r²SCAN+rVV10 gives BiI3-type ErI3 (remark: 4f moments left out) a net magnetization of 0.0 μB/atom.
r2SCAN meta-GGA predicts that BaSSe (Cc) has a net magnetization of 0.0 μB/atom.
r2SCAN meta-GGA predicts that AgCl6Ta (R-3) has a net magnetization of 0.0 μB/atom.
DFT (PBE) predicts that KPtTe2 (C2/m) has a net magnetization of 0.0 μB/atom.
r²SCAN+U predicts that Li2MnO6 (R-3) has a net magnetization of 0.0 μB/atom.
r2SCAN meta-GGA gives BCsO6Si2 (Pm) a net magnetization of 0.0 μB/atom.
r²SCAN+rVV10 gives MgPRb (P4/nmm) a net magnetization of 0.0 μB/atom.
DFT (PBE) gives Nd3B2N4 (Immm) (remark: 4f moments left out) a net magnetization of 0.0 μB/atom.
r2SCAN meta-GGA predicts that Co3Nb2W2 (P6/mmm) has a net magnetization of 0.0 μB/atom.
r²SCAN+rVV10 predicts that Cl4SeTl2 (P4/mmm) has a net magnetization of 0.0 μB/atom.
DFT (PBEsol) predicts that Zr6FeZn2 (P-62m) has a net magnetization of 0.0 μB/atom.
r²SCAN+rVV10 gives I4SSe8V4 (P4/nmm) a net magnetization of 0.0 μB/atom.